compound, system, theory, remark, Hirshfeld magnetic moment of Co [μB], total magnetization [μB]
single cobalt adatom on suspended monolayer TiS2 (1T polytype) without defects, where it lands, r2SCAN+rVV10, the spin state depends on the k-mesh, 1.83, 2.02
one Co atom on a free-standing octahedral (1T) ZrS2 monolayer missing one S atom from its upper face, where it lands from below, r2SCAN+rVV10, the spin state depends on the k-mesh, 0.32, 1
"one Co atom on free-standing pristine graphene, at 2% biaxial tension", where it lands, r2SCAN+rVV10, the spin state depends on the k-mesh, 2.71, 2.77
single cobalt adatom on suspended monolayer HfSe2 (1T polytype) without defects, where it lands, r2SCAN+rVV10, the spin state depends on the k-mesh, 1.86, 3
one Co atom on free-standing monolayer 1T-HfS2 with one S vacancy in the upper face, where it lands from below, r2SCAN+rVV10, the spin state depends on the k-mesh, 0.29, 1